First-principles data

## MgCd₂ZnS₄ (space group Pm, monoclinic), -1.2% (001) biaxial strain
HSE06@PBE results
calculated smallest direct gap: 2.772 eV

## AgAu3S2 (space group C2/m)
DFT-PBE results
calculated smallest direct gap: 0.478 eV

## YGa2AlN4 (space group Pm), -1.6% biaxial strain in the (001) plane
HSE06@PBE results
calculated smallest direct gap: 3.438 eV

## Ge₄SSe₂Te (space group Pm, monoclinic), under uniaxial strain of +3.6% in the [100] direction, other dimensions fixed
rev-vdW-DF2 results
remark: doubtful: the k-points may have missed a band edge, or a crossing of bands
calculated smallest direct gap: 0.795 eV

## TaSbO5 (space group Pm), -4.5% biaxial strain in the (001) plane
DFT-r2SCAN results
calculated smallest direct gap: 3.353 eV

## ordered Mg₀.₅Zn₀.₅Se (space group P3m1, trigonal), +0.8% (0001) biaxial strain
MS2 results
calculated smallest direct gap: 2.075 eV

## Li₂NbBiO₆ (space group R3, rhombohedral), -2% (0001) biaxial strain
PBE0@PBE results
calculated smallest direct gap: 3.758 eV

## ordered Ga₀.₅Al₀.₅N (space group Pmn2₁, orthorhombic)
GW (G0W0@PBE) results
calculated smallest direct gap: 4.096 eV